{"compound": "Pb4AsI5", "space_group": "C2/m", "method": "DFT-LDA", "E_form [eV/atom]": -0.72}
{"compound": "tetragonal SrLiSb", "space_group": "P4/nmm, #129", "method": "HSE06 hybrid DFT", "computed energy band gap [eV]": 1.26}
{"compound": "Na2CdMnCl6", "space_group": "R3", "method": "DFT-LDA", "computed width of the largest electronic gap close to EF [eV]": 1.658, "computed E_LUMO − E_HOMO [eV]": 1.658}
{"compound": "rhombohedral CoTi3S6", "space_group": "R-3, #148", "system": "(11-20) face, slab thickness = 5.7 Å", "method": "PBEsol+DMFT", "computed energy band gap [eV]": 0.00, "experimental value": "bulk Co0.3333TiS2 (alloy): band gap 0 eV (a metal, no gap)"}
{"compound": "orthorhombic SnMgKRbTe4", "space_group": "I222, #23", "method": "SevenNet-l3i5 (machine-learned potential)", "arithmetic mean of the Voigt and Reuss shear moduli [GPa]": 6.16, "Hill-averaged Young's modulus [GPa]": 16.45, "frequency of the highest optical mode at Γ in the computed cell [1/cm]": 212.2, "energy of mixing ΔE_mix (reference states: K2MgSnTe4 and Rb2MgSnTe4, both in space group I-42m) [meV per atom]": 1.964, "Hill-averaged Poisson ratio": 0.336, "polycrystalline longitudinal sound velocity [km s⁻¹]": 2.380}
{"compound": "orthorhombic GaPd2Sc2", "space_group": "Immm, #71", "system": "(100) face, slab thickness = 8.5 Å", "method": "AM05", "remark": "doubtful: it includes the strain energy of another functional's geometry", "E_surf [J/m2]": 1.62}
{"compound": "In3Ga3As2Sb4", "space_group": "Cm", "system": "neutral In-on-Sb antisite (next to 4 In), 36-atom cell", "method": "r2SCAN meta-GGA", "average outward breathing displacement of the defect's nearest neighbours [Å]": -0.036, "maximum host-atom displacement Δr_max [Å]": 0.159}
{"compound": "trigonal Bi8Ag3CuPt4", "space_group": "P-3m1, #164", "method": "r2SCAN meta-GGA", "density of states N(E) averaged over approximately EF ± 0.4 eV [states/eV per atom]": 0.366, "energy of mixing ΔE_mix (reference states: PtAgBi2 and PtCuBi2, both in space group P-3m1) [meV per atom]": 11.18}